PBE+D3 predicts that ordered GaSe0.5S0.5 (P63mc, no. 186) (under uniaxial strain of -1% in the [1-100] direction) has a theoretical band gap of 1.10 eV. LAK gives CrTeO6 (Pmn21, no. 31) a density of states within about 0.4 eV of the Fermi level of 0.399 states/eV per atom. HSE gives Sn2ZnS3 (P3m1, no. 156) a theoretical smallest direct gap of 2.142 eV. LDA (VWN) predicts that ordered WS1.75Se0.25 (P3m1, no. 156) has a theoretical band gap of 0.68 eV. rigid-ion Morse (force field) predicts that ordered Mg1.5Zn0.5SiO4 (R-3m, no. 166) (remark: without LO-TO splitting) has a highest zone-center phonon frequency of 883 cm-1. PBE+D3 predicts that a 2D form of ordered In0.75Ga0.25Te0.5Se0.5 (-1% in-plane uniaxial strain perpendicular to the shortest lattice vector) (remark: doubtful) has a hole mass (harmonic mean over directions) of 0.244 m_e. GGA-PBEsol predicts that La2ScInO6 (P21/c, no. 14) (under biaxial strain of +2.4% in the (001) plane, other dimensions fixed) has a mean distance to the nearest neighbour of 2.190 Å, a shortest distance from In to its first shell of neighbours of 2.185 Å and a longest distance from In to its first shell of neighbours of 2.233 Å. PBE+D3(BJ) predicts that W3ZrS4Te4 (P3m1, no. 156) has a formation energy of -0.59 eV/atom.